GGA-PBEsol gives amorphous-phase Co35W65 (melt-quenched, begun with parallel moments) (remark: not fully relaxed; a learned potential made the glass) a mean magnitude of the local magnetic moments of 0.01 μB and a largest magnitude of a site magnetic moment of 0.33 μB.
r2SCAN on PBEsol geometries predicts that amorphous Co50Ti50 (melt-quenched, begun with parallel moments) (remark: some moments ended antiparallel, which may not be the lowest order; this functional tends to overestimate metals' moments; a learned potential made the glass) has a mean magnitude of the local magnetic moments of 0.33 μB and a largest magnitude of a site magnetic moment of 1.40 μB.
GGA-PBEsol predicts that antisite mixing between the sublattices of tetragonal vanadium trialuminide (I4/mmm) (D022 structure, long-range order parameter 0.75, where 1 is ordered and 0 random, begun with parallel moments) has an average local moment magnitude of 0.00 μB and a largest absolute magnetic moment on any atom of 0.14 μB.
r2SCAN on PBEsol geometries gives randomly distributed Si vacancies in orthorhombic titanium monosilicide (Pnma) (12.0 per 100 lattice sites, or 24% of the Si sites, begun with parallel moments) (remark: some moments ended antiparallel, which may not be the lowest order; the lattice partly rebuilt itself on relaxing; a cell changed shape, which a film might not allow; not fully relaxed; this functional tends to overestimate metals' moments; relaxed without spin) an average local moment magnitude of 0.09 μB and a largest absolute magnetic moment on any atom of 0.90 μB.
LDA on PBEsol geometries gives a random distribution of interstitial oxygen in cubic cobalt monosilicide (P2_13) (12.0 per 100 lattice sites, begun with parallel moments) (remark: a cell changed shape, which a film might not allow; not fully relaxed) an average local moment magnitude of 0.01 μB and a largest absolute magnetic moment on any atom of 0.39 μB.